First-principles data

the transition state in the aqueous cleavage of the Zr-O bond of Zr(OH)3-OZr(OH)3 (a cluster model of ZrO2) by acid hydrolysis with H3O⁺, 6 further explicit waters, etchant at 1 mol/L, hydrolysis; at this point: Zr-O forms and Zr-O breaks by ωB97M-V/SMD//B3LYP-D4 => Zr(central)–O(leaving) Wiberg index 0.09, IAO atomic charge at the Zr centre 1.74 e, IAO charge on the leaving O -0.82 e, Wiberg index for the partially formed Zr-O bond 0.29